DFT results

With a calculation of effective masses (r²SCAN on HSE06's structure, without spin-orbit coupling), we obtain for BaRaS$_{2}$ [#166] a mean hole effective mass m$_{h}$* of 1.00 m_e, an electron DOS mass of 1.09 m_e, a lightest principal electron mass of 0.46 m_e, an electron effective mass in the heaviest direction of 0.46 m_e, an energy separation to the next conduction band at the CBM of 3.31 eV and a hole DOS mass of 4.16 m_e.